formula  system  functional  remark  O 1s BE shift (initial state only) vs. mean O BE of the defect-free film [eV]  ΔE_B(O 1s, initial state) with respect to the same site in the defect-free cell [eV]
a-InGaZnO4 model prepared by cooling at 3 K/ps  O atom (bonded to 1 In, 1 Ga and 2 Zn; 3.25 Å from the defect) at an O vacancy (charge 0; the missing O was bonded to 2 Ga and 2 Zn; nearest metals Ga at 1.5 Å, Zn at 1.8 Å, Zn at 1.9 Å, Ga at 2.4 Å and Zn at 3.5 Å)  r2SCAN meta-GGA  not checked against measurements; a learned potential made the glass; with the core hole its sign may differ  0.11  -0.05